Simulation summary

Q: What does HSE06 give for the (100) surface of Cd3Zn2S5 (space group Imm2) (7.9 Å film)?
A: The ionization energy is 6.6 eV.

Q: What does HSE03 give for a neutral Cr-on-N antisite in trigonal Cr3N (space group P312) (24-atom cell)?
A: The density of states within about 0.4 eV of the Fermi level is 0.668 states/eV per atom.